First-principles data

[rev-vdW-DF2] CH3CCCCH2(ads) on Mo(110): shortest bond from adsorbate C to surface Mo = 2.12 Å, longest C-C bond length within the adsorbate = 1.51 Å